Calculated properties

RbBe2F5 [P321] was studied in r2SCAN0, where its magnetic moment equals 0.0 μB per atom.